Compound	Space group	Case	Theory	Result
CuTi3	#123	(110) surface, slab thickness = 4.0 Å	SOGGA	density of states within about 0.2 eV of the Fermi level 1.441 states/eV per atom
WAg2Se4	-	Ta(W) defect in a sheet, 1 out of 4	r2SCAN+rVV10	calculated widest gap near the Fermi level 1.207 eV; calculated gap between filled and empty levels 0.000 eV
ZrSc6S8	#225	-	HSE06	density of states within about 0.4 eV of the Fermi level 0.426 states/eV per atom
Bi2Zn2Ca	#164	(10-11) surface, slab thickness = 7.0 Å	r2SCAN+SOC	density of states within about 0.2 eV of the Fermi level 0.051 states/eV per atom